Simulation summary

* As2 Mo2 P2 Ta1 W1 (Pm), 1/1 superlattice: DFT (PBEsol) density of states within about 0.4 eV of the Fermi level 0.474 states/eV per atom